Simulation summary

formula & space group & case & functional & result \\
\hline
IrO2 & P42/mnm & C migration by the interstitial mechanism, at rest C takes a site of O and pushes that atom out, at the highest saddle for diffusion in three dimensions, C next to 3 O & DFT-r2SCAN & vibrational quantum of C for the lower of two modes orthogonal to the reaction coordinate (rigid host) 121 meV; energy ħω of the higher of the two C modes transverse to the diffusion path (frozen lattice) 129 meV \\
osmium (Os) & P6$_3$/mmc, no. 194 & migration of the C interstitial, rate-limiting transition state for 3D diffusion, C adjacent to 3 Os & DFT-r2SCAN & vibrational quantum of C for the lower of two modes orthogonal to the reaction coordinate (rigid host) 107 meV; energy ħω of the higher of the two C modes transverse to the diffusion path (frozen lattice) 114 meV \\
tantalum disilicide (TaSi$_2$) & P6$_2$22, no. 180 & C bound to the Si vacancy, C coordination: 5 Si + 5 Ta & DFT-r2SCAN & lowest of the three local vibrational mode energies of C (host atoms fixed) 17 meV; second-lowest of the three local vibrational mode energies of C (host atoms fixed) 24 meV; highest C vibrational frequency ħω in the rigid-lattice approximation 39 meV \\